Computed values

- HBr* → Br* + H* on Al/Sc-terminated Al3Sc(111): rev-vdW-DF2 (remark: not checked against measurements) reaction energy with each species adsorbed separately -1.89 eV
- Fd-3m Ge_(1−x)Tl_x with x = 1.56% (6.8×10²⁰ substitutional Tl atoms per cm³), periodic array of neutral dopants, at the undoped r2SCAN lattice, no spin-orbit coupling, conduction band edge taken at L: r2SCAN (remark: not checked against measurements) band velocity at the Fermi surface normalized to the undoped band's (corrected for the dopant array's band folding) 0.99, unfolded-band spectral weight at k_F 81 %, Tl contribution to the band at the Fermi level 5.6 %, host band weight on the substitution site before doping (at the Fermi surface) 1.6 %
- IGZO [R3m, No. 160], vanadium-on-Zn substitution, ordered model, charge +3, no free-carrier scattering, 1e20 defects/cm³: HSE06 (partly with r2SCAN force constants) + T-matrix and Boltzmann transport (remark: the same calculation in r2SCAN missed its lab check on dopants that give free carriers; the defect's scattering is probably a little low; the real, disordered material conducts heat much less well) mean defect-induced phonon scattering rate at 0.5 THz 0.12 ns⁻¹, mean defect-induced phonon scattering rate at 1 THz 2.1 ns⁻¹, mean defect-induced phonon scattering rate at 1.5 THz 16 ns⁻¹, mean defect-induced phonon scattering rate at 2 THz 130 ns⁻¹, mean defect-induced phonon scattering rate at 3 THz 85 ns⁻¹, mean defect-induced phonon scattering rate at 4 THz 120 ns⁻¹
- amorphous In-Zn oxide (In:Zn = 1:5), metal with a share of the trapped electrons at an O vacancy (charge 0): HSE06 ΔSCF on r2SCAN geometries (remark: not checked against measurements; a learned potential made the glass; some sites may ionize in a larger cell) shift in Zn 2p core-electron binding energy (ΔCEBE) from the Zn average of the film without defects, maximum of 9 zinc sites 0.73 eV, site-to-site variation (1σ) in the Zn 2p core-level shift across the 9 sites where the atom in question is Zn 0.43 eV
- the reaction RuO4* → RuO3* + O* on Ru(0001) precovered with 11.8 Si per nm², 1.02 nm² cell: r2SCAN+rVV10//rev-vdW-DF2 (remark: the same calculation in rev-vdW-DF2 missed its lab check on clean surfaces' barriers; it may split as it lands; the layer has a lower arrangement that the search missed; the barrier may be too high, as the path starts above the reactants' lowest state; the saddle has no imaginary mode on a rigid slab; the surface itself rearranges; the layer rearranges into a lower form than its reference) activation energy (E_a) relative to the adsorbed reactant state 0.27 eV
- SiCl2 on an unpassivated Ge(100) wafer surface, p(2×2) with buckled dimers, coverage 0.78 per nm², intact: r2SCAN+rVV10 distortion energy of the surface on adsorption 0.87 eV, adsorbate contribution to the deformation energy 0.03 eV, interaction energy of the deformed adsorbate and surface -3.16 eV, nonlocal dispersion contribution to the adsorption energy -0.27 eV, change in zero-point vibrational energy on adsorption 0.05 eV, highest harmonic vibrational frequency of the adsorbate 539 cm^-1
- wurtzite GaN with Mg on 8.33% of the cation sites and Ti on 8.33% of the cation sites, stress-free, one quasi-random Ga40Mg4Ti4N48 cell, uniform polarization reversal through the layered hexagonal structure: r2SCAN (remark: the same calculation in r2SCAN+rVV10 missed its lab check; real films switch at far lower fields) forward intrinsic coercive field (maximum-slope estimate from the switching path) 33.5 MV/cm, backward-switching intrinsic E_c, from the steepest gradient of the energy–polarization path 32.5 MV/cm
- gas-phase reaction Co(thd)3 → Co(thd)2 + thd, thd: 2,2,6,6-tetramethyl-3,5-heptanedionato: PBE0-D3(BJ) (remark: not checked against measurements; the functionals disagree widely) bond-breaking enthalpy at 298 K 192.7 kJ/mol, ΔS of reaction at T = 298 K and p = 1 bar 270 J/(mol K)